Calculated properties

1. HgS (C2/c, No. 15): r2SCAN+rVV10 density 7.94 g/cm³, energy above competing phases 28 meV/atom, cohesive energy 2.12 eV/atom; vs experiment: HgS (cinnabar, P3121): density = 8.09 g/cm³; HgS (phase not stated): cohesive energy = 95 kcal/mol
2. Tl2Au2SnS4 (Ibam, No. 72): r2SCAN+rVV10 density 7.70 g/cm³, cohesive energy 3.45 eV/atom
3. CaMnF4 (Cmc21, No. 36): PBE density 3.27 g/cm³, energy above competing phases 74 meV/atom, cohesive energy 4.79 eV/atom
4. KBa2Al2F11 (I4/mmm, No. 139): r²SCAN density 3.85 g/cm³, energy above competing phases 12 meV/atom, cohesive energy 5.30 eV/atom
5. BaZnSi (P63/mmc, No. 194): HSE06 density 4.70 g/cm³, energy above competing phases -47 meV/atom
6. BaN2 (C2/c, No. 15): r²SCAN density 4.95 g/cm³, states at Fermi level 0.48 per eV per atom
7. LiVF3 (Fddd, No. 70): r2SCAN+rVV10 density 3.36 g/cm³, energy above competing phases 41 meV/atom, cohesive energy 4.92 eV/atom
8. RaOs2O6 (Fd-3m, No. 227): HSE06 density 9.10 g/cm³